First-principles data

| Crystal | Space group | Case | Functional | Remark | Result |
|---|---|---|---|---|---|
| Cs-I | - | uniaxial [001] strain of -2.4%, laterally clamped | vdW-DF2 | - | DOS near E$_{F}$ (about ±0.2 eV) 0.982 states/eV per atom; Fermi-surface average of v$_{F}$ 6.326 10⁵ m/s |
| Cr$_{4}$FeMnS$_{8}$ | F$\bar{4}$3m, cubic | uniaxial [110] strain of -3%, laterally clamped | SevenNet-0 (machine-learned potential) | not the ground state | E(ε) − E(0) 3.851 meV per atom; uniaxial normal stress (compression negative) -2.261 GPa |
| Ga3PAs2 | Imm2 | - | PBE | - | average volume per atom 22.7 Å^3/atom |
| In4Se3S | Cm | - | HSE06@PBE | - | calculated E$_{gap}$ 1.00 eV |
| AuInSSe | Pmm2 | - | PET-OMat-S (machine-learned potential) | doubtful: it includes the strain energy of another functional's geometry | heat of formation -0.10 eV/atom |
| GeSi$_{2}$N$_{4}$ | Cc, monoclinic | - | PBE | - | calculated E$_{gap}$ 3.18 eV |
| MgSnGe$_{2}$N$_{4}$ | Cm, monoclinic | biaxially strained by -1.2% in the (001) plane | PBE | doubtful: the k-points may have missed a band edge, or a crossing of bands | electron effective mass 0.53 m_0 |
| Mo$_{2}$WNbGe$_{8}$ | Pmmm, orthorhombic | - | PBEsol | - | heat of formation -0.24 eV/atom |